Computed values

- Au2GaSn2 (space group Cmc21), Cd on the Ga site, 1 out of 6: r²SCAN substitution energy 0.33 eV
- Ti2Se (space group C2/m), (110) surface, 9.8 Å film: PET-OMat-S (machine-learned potential) surface energy 1.30 J/m2
- FrHPo (space group Amm2): PBEsol bulk modulus 15 GPa
- SrAgVTe3 (space group P21/m), (010) surface, 4.2 Å film: r²SCAN (remark: doubtful: so small a gap may close between the k-points) calculated band gap 0.08 eV
- InAl3BAs5(11-20) surface (space group R3m), d_slab = 3.9 Å: TASK ionization energy 5.55 eV
- Mg3La3Ir2Au (space group P31m), neutral interstitial Mg, relative to the pure elements, supercell of 27 atoms: PBEsol defect formation energy 2.61 eV
- Cs3RbCd2Pb2 (space group Pm), neutral Cs vacancy (site 3 of 3), relative to the pure elements, supercell of 32 atoms: LDA (remark: doubtful: it includes the strain energy of another functional's geometry) defect formation energy 1.66 eV
- L12 titanium trialuminide(111) surface, d_slab = 11.4 Å: HSE06 density of states within about 0.2 eV of the Fermi level 0.244 states/eV per atom
- ScTl2BiSe4 (space group P2/m), neutral Tl vacancy (site 2 of 2), periodic cell with 32 atoms: r²SCAN mean outward shift of the defect site's first shell of neighbours -0.001 Å, largest shift of a host atom 0.128 Å
- Au2Pd3Sn2 (space group C2/m), Cd on the Au site, 1 out of 8: LDA (remark: doubtful: it includes the strain energy of another functional's geometry) substitution energy -0.11 eV
- Sc5Ir3 (space group P63/mcm), neutral Sc vacancy (8-fold site), periodic cell with 32 atoms: PBEsol density of states within about 0.4 eV of the Fermi level 0.741 states/eV per atom
- Al2S3 (dialuminum trisulfide) (space group R-3c): HSE06 bulk modulus 110 GPa
- Ru3CoNiAl5(110) surface (space group P4mm), d_slab = 4.2 Å: PBEsol mean distance to the nearest neighbour 2.457 Å, distance between the film's outermost nuclei 2.312 Å, shortest distance between two atoms 2.383 Å
- Ca4N2BrI(11-20) surface (space group R-3m), d_slab = 3.7 Å: HSE06 mean distance to the nearest neighbour 2.445 Å, distance between the film's outermost nuclei 3.081 Å, shortest distance between two atoms 2.207 Å
- In5GaAs3Sb3 (space group Pmm2): r²SCAN lattice constant a 4.423 Å, lattice constant b 4.433 Å, lattice constant c 18.82 Å
- Zr8N2O(010) surface (space group C2/m), d_slab = 3.8 Å: r²SCAN mean distance to the nearest neighbour 2.122 Å, distance between the film's outermost nuclei 3.035 Å, shortest distance between two atoms 2.076 Å
- Sc4GeAsTe2 (space group P2/m), Al on the As site, 1 out of 4: HSE06 density of states within about 0.4 eV of the Fermi level 0.212 states/eV per atom
- L12 Pd3Sn (space group Pm-3m), Ru on the Sn site, 1 out of 8: r²SCAN substitution energy 3.02 eV
- Pd3Sn4 (space group C2/m): r²SCAN density of states within about 0.4 eV of the Fermi level 0.347 states/eV per atom
- HfRhPtIn(100) surface (space group I-4m2), d_slab = 6.3 Å: r²SCAN surface energy 1.79 J/m2
- NiSnSb (space group Pmn21): r²SCAN lattice constant a 3.543 Å, lattice constant b 5.404 Å, lattice constant c 6.518 Å
- Ti6NbMoC4 (space group R3m): HSEsol density of states within about 0.4 eV of the Fermi level 0.498 states/eV per atom
- MgLa2(100) surface (space group Cmcm), d_slab = 7.6 Å: PET-OMat-S (machine-learned potential) surface energy 0.70 J/m2
- BaNiGe(100) surface (space group Pnma), d_slab = 11.7 Å: MS-PBEl (remark: doubtful: it includes the strain energy of another functional's geometry) surface energy 0.65 J/m2